Task: estimate the N12 result for Ti3Ag3S8 (R-3m).
Answer: atomic volume 19.3 A^3/atom